We ran LAK on r²SCAN geometries on substitutionally Ge-doped InAlP2 (P-4m2, 1.56% of P sites, 3.4×10²⁰ cm⁻³) (ordered alloy, periodic array of neutral dopants, at the undoped r2SCAN lattice, no spin-orbit coupling) (remark: not checked against measurements) and found that its Ge contribution to the conduction band minimum is 0.4 % and its conduction band edge spin splitting (minority minus majority) is 0.005 eV.